DFT results

a-InGaZnO₄, Ga atom (bonded to 5 O at 1.88 to 2.04 Å), defect-free, melt-quenched sample 7
functional: LAK on r2SCAN geometries
remark: such values missed their lab check; a learned potential made the glass
quadrupole interaction constant C_Q of the ⁷¹Ga nucleus: -15.6 MHz